Zn6Mg2SeS3Te4 [No. 42]
functional: SevenNet-l3i5 (machine-learned potential)
incompressibility: 50 GPa

Ag2BeI4 [No. 121]
functional: DFT (PBEsol)
incompressibility: 18 GPa

Pd2W [No. 71]
functional: DFT (PBEsol)
incompressibility: 271 GPa

Ni7Ca3Si2 [No. 166]
functional: MACE-MPA-0 (machine-learned potential)
incompressibility: 88 GPa

Rh6BaSi4 [No. 187]
functional: PET-OMat-S (machine-learned potential)
incompressibility: 167 GPa

lithium zinc germanate [No. 31]
functional: MACE-MPA-0 (machine-learned potential)
incompressibility: 87 GPa

InHf3Ti12 [No. 44]
functional: PET-OMat-S (machine-learned potential)
incompressibility: 98 GPa

RuNiSi [P3m1]
functional: MACE-MPA-0 (machine-learned potential)
incompressibility: 238 GPa